DFT results

Task: estimate the a mean-field microkinetic model on r²SCAN+rVV10//rev-vdW-DF2 (worse than guessing on published processes) result for thermal ALD of Rh on the Rh(111) surface from alternating pulses of [RhCl(CO)₂]2 and B₂H₆ (doses: 10 Pa for 2 s then 100 Pa for 10 s, with 5 s purges) (remark: this model missed its lab check; the model has no sink for the precursor's carbon, so any that stays limits growth; saturation is unsure, as dense layers rebuild the surface; the slab's lower magnetic state isn't used).
Answer: ALD window lower temperature limit, 50–400 °C scan 200 °C

Task: estimate the a mean-field microkinetic model on optB88-vdW//rev-vdW-DF2 (worse than guessing on published processes) result for thermal ALD of Ru on Ru(0001) from Ru(cymene)(tmm), then O2, then NH3 (doses: 10 Pa for 2 s then 100 Pa for 10 s then 100 Pa for 10 s, with 5 s purges, cymene: p-cymene, tmm: trimethylenemethane) (remark: this model missed its lab check; the model has no sink for the precursor's carbon, so any that stays limits growth).
Answer: ALD window lower temperature limit, 50–400 °C scan 300 °C

Q: What does a mean-field microkinetic model on rev-vdW-DF2 (worse than guessing on published processes) give for thermal ALD of TaSi₂ on Si-terminated TaSi₂(101̄2) using TaBr₅ and then SiH₂Cl₂ (doses: 10 Pa for 2 s then 100 Pa for 10 s, with 5 s purges) (remark: this model missed its lab check; some by-products' volatility is assumed; rests on which adsorbates are assumed to crowd each other)?
A: The ALD window lower temperature limit, 50–400 °C scan is 250 °C and the upper temperature limit of the ALD window (scanned from 50 to 400 °C) is 300 °C.

Task: estimate the a mean-field microkinetic model on r²SCAN+rVV10//rev-vdW-DF2 (worse than guessing on published processes) result for thermal ALD of Ir on Ir(111) from Ir(C2H4)2Cp, then O2 (doses: 10 Pa for 2 s then 100 Pa for 10 s, with 5 s purges) (remark: this model missed its lab check; the model has no sink for the precursor's carbon, so any that stays limits growth; near this end, a gap in growth may be false, as a full layer can jam in the model).
Answer: ALD window lower temperature limit, 50–400 °C scan 325 °C

Task: estimate the a mean-field microkinetic model on optB88-vdW//rev-vdW-DF2 (worse than guessing on published processes) result for thermal ALD of WSi₂ on Si-terminated tetragonal WSi₂(112) using WF₆ and then Si₃H₈ (doses: 10 Pa for 2 s then 100 Pa for 10 s, with 5 s purges) (remark: this model missed its lab check; some by-products' volatility is assumed; saturation is unsure, as dense layers rebuild the surface; a dose's limit may be the assumed depth at some temperatures).
Answer: ALD window lower temperature limit, 50–400 °C scan 300 °C and upper temperature limit of the ALD window (scanned from 50 to 400 °C) 400 °C

Task: estimate the a mean-field microkinetic model on RPBE//rev-vdW-DF2 (worse than guessing on published processes) result for thermal ALD of RhSi on Si-terminated MnP-type RhSi(011) (axes b < a < c) from Rh(acac)(CO)2, then SiH3CH3 (doses: 10 Pa for 2 s then 100 Pa for 10 s, with 5 s purges, acac: acetylacetonate) (remark: this model missed its lab check; growth from the precursor alone may be false; the precursor already loosens a ligand as it lands; the model has no sink for the precursor's carbon, so any that stays limits growth).
Answer: ALD window lower temperature limit, 50–400 °C scan 400 °C

Task: estimate the a mean-field microkinetic model on rev-vdW-DF2 (worse than guessing on published processes) result for thermal atomic layer deposition of molybdenum on Mo(110) from alternating pulses of CpMo(CO)3H and N₂O (doses: 10 Pa for 2 s then 100 Pa for 10 s, with 5 s purges) (remark: this model missed its lab check; the model has no sink for the precursor's carbon, so any that stays limits growth; saturation is unsure, as dense layers rebuild the surface; rests on which adsorbates are assumed to crowd each other; the precursor may go on decomposing, so the real window may end far lower; the film may be impure).
Answer: ALD window lower temperature limit, 50–400 °C scan 375 °C

Q: What does a mean-field microkinetic model on r²SCAN+rVV10//rev-vdW-DF2 (worse than guessing on published processes) give for thermal ALD of NbSi₂ on Si-terminated NbSi₂(101̄2) using NbI₅ and then Si₃H₈ (doses: 10 Pa for 2 s then 100 Pa for 10 s, with 5 s purges) (remark: this model missed its lab check; saturation is unsure, as dense layers rebuild the surface; near this end, the outcome rests on a by-product's vapour pressure, which is very unsure)?
A: The ALD window lower temperature limit, 50–400 °C scan is 100 °C and the upper temperature limit of the ALD window (scanned from 50 to 400 °C) is 100 °C.